crystal, space group, functional, Pt–Sn nearest-neighbor distance [Å], Ba–Sn nearest-neighbor distance [Å]
Ba2PtSn2, C2/m, r²SCAN, 2.73, 3.47